Calculated properties

Formula  Space group  Functional  Density of states within about 0.2 eV of the Fermi level [states/eV per atom]
La$_2$RhCuB$_2$N$_2$  #115  TM  0.415